When Cu2CdSiS4 (I-42m) is calculated with r²SCANh, the calculated minimum direct energy gap is 2.15 eV, the calculated band gap with SOC is 2.13 eV, the volumetric mass density is 4.30 g/cm3 and the ΔE vs. competing phases is -27 meV/atom. Measurements on Cu2CdSiS4 (orthorhombic, Pmn21) find a band gap of 2.45 eV and a density of 4.27 g/cm³ (X-ray density). Measurements on Cu2CdSiS4 (wurtz-stannite, Pmn21) find a band gap of 2.45 eV (300 K, indirect).
When a (100)-oriented NaSi surface (C2/c) is calculated with r²SCAN+rVV10, the valence band maximum below the vacuum level is 3.28 eV.
When CaY2Te4 (P2/m) is calculated with HSE06 (remark: without LO-TO splitting), the highest Γ-point phonon frequency is 203 cm⁻¹.
When CuZn2AlTe4 (I-4) (temperature: 300) is calculated with r²SCAN+rVV10, the lattice contribution to the thermal conductivity at 300 K, maximized over direction (Boltzmann equation, r2SCAN functional) is 12.69 W m⁻¹ K⁻¹, the Tr(κL)/3 of the isotopically pure material at 300 K (BTE, r2SCAN functional) is 12.90 W m⁻¹ K⁻¹, the four-phonon contribution to the total scattering rate of heat-carrying phonons at 300 K (BTE, r2SCAN) is 16.8 %, the Λ50 at 300 K (phonon BTE, r2SCAN) is 260.6 nm, the BTE-calculated LTC along the a axis at 300 K using r2SCAN is 12.69 W m⁻¹ K⁻¹ and the phonon thermal conductivity along b at 300 K from r²SCAN Boltzmann transport calculations is 12.69 W m⁻¹ K⁻¹.
We ran r²SCAN0 on Rb2HfO3 (Cmcm) (remark: without LO-TO splitting) and found that its highest Γ-point phonon frequency is 746 cm⁻¹.
We ran Boltzmann equation in the hybrid HSE06, with Ba's mass set to 87.6 on BaSi6N8 (Imm2) (temperature: 300, mass of: Ba, mass: 87.6) and found that its average κL at 300 K (HSE06 BTE, one element's mass modified) is 23.60 W m⁻¹ K⁻¹, its average κL without isotope scattering at 300 K (HSE06 BTE, one element's mass modified) is 24.01 W m⁻¹ K⁻¹, its HSE06-BTE average phonon linewidth normalized by frequency at 300 K with mass substitution on one element is 0.57 %, its κC/(κP + κC) at T = 300 K (phonon BTE, HSE06, mass substitution on one element) is 1.35 %, its proportion of heat-carrying phonon scattering due to 4-phonon interactions at 300 K (Peierls-Boltzmann equation, HSE06 hybrid functional, one element assigned a different mass) is 5.6 % and its median mean free path for heat conduction at 300 K from the phonon Boltzmann equation with HSE06 and a modified mass for one element is 49.7 nm.
When NaGdCu6O8 (Pm-3) is calculated with r²SCAN+U, the V/N is 10.7 Å^3/atom.
We ran r2SCAN on a (10-14)-oriented ScTiN2 surface (R-3m) and found that its work function Φ is 2.44 eV.